Calculated properties

- InBN2 (#115), (110) plane strained biaxially by +0.75%: TPSSh calculated Eg (direct) 1.373 eV
- Ba4SrAu2S8 (#139): r2SCAN+D4 mean atomic volume 26.9 Å³/atom
- WPt3 (#194): DFT (r2SCAN) mean atomic volume 15.3 Å³/atom
- LiScS2 (#164): DFT-LDA mean atomic volume 16.8 Å³/atom
- SnSi2 (I-4m2): evGW0@r2SCAN calculated energy band gap 0.71 eV
- InFeB2O6 (#148): DFT (PBEsol) (remark: not the ground state) elastic stiffness coefficient c33 201.9 GPa, elastic stiffness coefficient c44 72.09 GPa, maximum site-projected spin moment 3.975 μ_B, Poisson's ratio (Hill) 0.301, longitudinal sound velocity vl (polycrystalline) 7.546 km s⁻¹, aggregate shear-wave velocity VS 4.026 km s⁻¹
- ZrTaNb2Ge2 (#99): PBEsol+DMFT largest long-lived d-shell local moment in the paramagnetic state 0.035 μ_B, largest unscreened (instantaneous) d-shell local moment 1.706 μ_B, m*/m_band 1.039
- Sr2Sb2O7 (Imma), -2.4% biaxial strain in the (001) plane, other dimensions held: DFT (r2SCAN) (remark: without LO-TO splitting) highest optical phonon frequency at Γ 839 cm-1
- V3Zn (#123): DFT (r2SCAN) phonon-limited in-plane resistivity ρab at room temperature 36.72 μΩ cm, ρph(300 K) along c 56.71 μΩ cm, λe-ph 0.710, electronic MFP λe (T = 300 K) 2.342 nm
- RuPdNi2 (#123): hybrid DFT (HSE06) (remark: doubtful: a missing or small moment may come from starting with too little spin, or none) mean atomic volume 12.3 Å³/atom
- Cd2Zn3SSe4 (#160), (11-20) plane strained biaxially by -4.5%: DFT (PBEsol) minimum optical phonon frequency ω_min at the Γ point (imaginary modes negative) 23.51 cm-1
- rock-salt barium oxide, +2.4% biaxial (001) strain at constant perpendicular cell length: DFT-LDA minimum optical phonon frequency ω_min at the Γ point (imaginary modes negative) 17.00 cm-1, mean electronic dielectric constant ε∞ 4.264, polarization-averaged long-wavelength refractive index 2.065, Δn (ne − no) 0.016; vs expt.: unstrained BaO (Fm-3m): refractive index 1.98 (at 589.3 nm, 293 K); unstrained BaO (rock-salt, Fm-3m): electronic permittivity 3.8
- FrRb2TaO4 (#121): DFT (r2SCAN) mean electronic dielectric constant ε∞ 2.716, polarization-averaged long-wavelength refractive index 1.648, Δn (ne − no) -0.003
- GeSiC (#156), -3% [0001] uniaxial strain: DFT (r2SCAN) minimum optical phonon frequency ω_min at the Γ point (imaginary modes negative) 88.70 cm-1
- PtAg5 (P4/mmm): SCAN (remark: doubtful: it includes the strain energy of another functional's geometry) energy relative to the P-62m phase -0.41 meV per atom
- Ta6NiPt3 (#38), (100) plane strained biaxially by -0.75%: DFT (PBEsol) largest Pt–ligand distance in the first coordination shell 3.287 angstrom, strain perpendicular to the (100) plane 0.633 %